| Crystal | Space group | System | Method | Result | measured |
|---|---|---|---|---|---|
| Fe₂CoAlC | No. 123 | - | hybrid DFT (HSE06) | magnetization M 1.25 μ_B/atom | - |
| MgZn₅Se₂Te₄ | No. 156 | - | vdW-DF3-opt2 | theoretical VBM–CBM gap 0.59 eV | - |
| BeO | P42/mnm | +3% biaxial strain in the (100) plane | hybrid DFT (HSE06) | c-axis lattice parameter 2.760 Å; density 2.819 g/cm3; ⟨d_NN⟩ 1.644 Å; minimum distance from O to its nearest neighbors 1.644 Å; longest O–neighbour distance in the first coordination sphere 1.701 Å; strain component in the direction normal to (100) -2.042 % | unstrained BeO (rutile, P42/mnm): density 2.69 g/cm³ (high-temperature form, above about 2050 C); unstrained BeO (β, P42/mnm): a = 4.75, c = 2.74 Å (high-temperature phase, prepared at 2100 C, X-ray diffraction) |
| MoAg4 | I4/mmm | - | PET-MAD-S 1.6 (machine-learned potential) | minimum optical phonon frequency ω_min at the Γ point (imaginary modes negative) 48.38 cm-1 | - |